Calculated properties

hexagonal Sr2RhAl3 (#194) by r²SCAN => wavelength (dip in reflectance) 610 nm, reflectance (dip in reflectance) 49 %
Mg2FeTa2O8 (C2/c) by r2SCAN+U => bulk modulus 146 GPa
monoclinic CsTb5S8 (#12) by r2SCAN+rVV10 shifted to the HSE06 gap (remark: 4f levels left out) => onset of direct absorption at 1 per μm 3.23 eV, calculated onset above band gap 0.25 eV, onset of direct absorption at 10 per μm 3.73 eV, direct absorption at 589 nm 0.00 per μm, efficiency of an ideal solar cell 0.5 μm thick by direct absorption 2.1 %
hexagonal Gd5Pt3 (#193) by r²SCAN => states at Fermi level with spin-orbit coupling 0.82 per eV per atom
rhombohedral Sc4Pd3Ge (#166) by r²SCAN => width of hyperbolic range 0.00 eV, mean interband ε2 from 800 to 2500 nm 22
monoclinic Ta8W2Mo (#12) by r²SCAN => mean Bader basin volume (Ta) 16.6 Å³, mean Bader basin volume (W) 19.8 Å³, mean Bader basin volume (Mo) 18.4 Å³
tetragonal Y2Zr2O5Se2 (#139) by r²SCAN => distance to the next valence band 0.00 eV
monoclinic CePSe (#12) by r²SCAN => net magnetic moment 0.3 μB/atom
trigonal ZrTi3C2Sb2 (#156) by r²SCAN => formation energy -0.8 eV/atom
monoclinic RbK2PuF6 (#14) by r2SCAN+U => site moments (Pu) 4.37 μB
tetragonal Li4Au2CdAl (#115) by r²SCAN => states at the Fermi level 0.30 per eV per atom
monoclinic Ni8RhPt2 (#12) by r²SCAN => states at the Fermi level 1.10 per eV per atom
rhombohedral FrK2Ag3Bi2 (#166) by r2SCAN+rVV10 shifted to the HSE06 gap => calculated onset above band gap 0.12 eV, onset of direct absorption at 10 per μm 1.98 eV, direct absorption at 589 nm 26 per μm, efficiency of an ideal solar cell 0.5 μm thick by direct absorption 28.6 %
TiTaO4 (Cmm2) by r2SCAN+U => net magnetic moment 0.0 μB/atom
trigonal Na2UF6 (#147) by HSE => sizes of the largest moments within atomic spheres (U) 1.68 μB
monoclinic Cs6Au2OBr2 (#12) by r2SCAN+rVV10 => mean Bader charge (Cs) 0.78 e, mean Bader charge (Au) -0.80 e, mean Bader charge (O) -1.45 e, mean Bader charge (Br) -0.82 e
tetragonal Sc5Ru4Ge (#123) by r²SCAN => volume 17 Å³/atom
cubic TiVFe4 (#216) by r²SCAN => mean Bader charge (Ti) 1.32 e, mean Bader charge (V) 0.84 e, mean Bader charge (Fe) -0.54 e
ScNbPt6 (P4/mmm) by r²SCAN => permittivity at 633 nm (ε1) 24, permittivity at 633 nm (ε2) 40
tetragonal Sr2LaRh (#129) by r²SCAN => electrons per atom (filled shells, La 5d) 2.1, band centre from the Fermi level (filled shells, La 5d) -1.96 eV, electrons per atom (filled shells, La 4f) 0.2, band centre from the Fermi level (filled shells, La 4f) -1.75 eV, electrons per atom (filled shells, Rh 4d) 8.5, band centre from the Fermi level (filled shells, Rh 4d) -2.10 eV
triclinic C16H8O9Sn3 (#2) by r2SCAN+rVV10 => mean Bader charge (Sn) 1.46 e, mean Bader charge (H) 0.09 e, mean Bader charge (C) 0.40 e, mean Bader charge (O) -1.28 e
orthorhombic Ag2Au4Zn (#65) by r²SCAN => resistivity times mean free path along worst axis 14.3 ×10⁻¹⁶ Ω m²
Al2Te5 (Cmc21) by HSE => calculated band gap 1.6 eV
trigonal Mg3Ni4In2 (#164) by r²SCAN => states at the Fermi level per eV per atom of its element (Ni 3d) 0.71, states at the Fermi level per eV per atom of its element (In 5s) 0.075, states at the Fermi level per eV per atom of its element (In 5p) 0.50
cubic La6ScSe8 (#225) by r2SCAN+rVV10 => states at the Fermi level 0.50 per eV per atom
orthorhombic Mg2RhAu5 (#55) by r²SCAN => colour CIELAB (L*) 82, colour CIELAB (a*) 3, colour CIELAB (b*) 0.00, colour CIELAB (C*) 3
Ba(O2)F (Cm) by r²SCAN => electron mass (at 10° from a) 1.5 m_e, electron mass (along b) 6.0 m_e, electron mass (at 10° from the normal to the ab plane) 10 m_e
monoclinic C11H11ClN4O2 (#9) by r2SCAN+rVV10 => energy above hull 218 meV/atom, cohesive energy 4.94 eV/atom, density 1.60 g/cm³
tetragonal CrNi9Sn2 (#123) by r²SCAN => magnetisation 0.15 T, spin polarisation at Fermi level 59 %
tetragonal TaNi2Au (#119) by r²SCAN => electrons per atom (filled shells, Ta 5d) 4.1, band centre from the Fermi level (filled shells, Ta 5d) -3.53 eV, electrons per atom (filled shells, Ni 3d) 8.9, band centre from the Fermi level (filled shells, Ni 3d) -2.33 eV, electrons per atom (filled shells, Au 5d) 9.4, band centre from the Fermi level (filled shells, Au 5d) -6.40 eV
trigonal SrBiTaO6 (#163) by r2SCAN + spin-orbit coupling => valence spin splitting 0.00 meV, valence spin splitting coefficient α 0.00 eV Å, conduction spin splitting 0.00 meV, conduction spin splitting coefficient α 0.00 eV Å
BaAmO3 (Imma) by r²SCAN => effective density of valence states at 300 K 5.6e+20 per cm³, distance to the next valence band of its spin 0.00 eV, distance to the valence top of the other spin 1.61 eV